DFT results

| Formula | Case | Theory | Remark | Work-function-corrected Zn 2p3/2 core-level shift relative to Zn bonded to 2 C in gaseous ZnEt2 (adsorbate-free surface Φ added) [eV] |
|---|---|---|---|---|
| fully NH-covered TiN(111), with NH on the N sites that continue the bulk lattice | Zn atom (in C2H5Zn; bonded to C, and to 3 N of the surface) of the adsorbed product of the step N-H* + ZnEt2 → N-ZnEt* + C2H6, at a coverage of 1.08/nm² | PBEsol ΔSCF on r2SCAN+rVV10 geometries | not checked against measurements; an idealized termination; the product may have lower forms; the hole is probably overscreened in this small cell | -4.13 |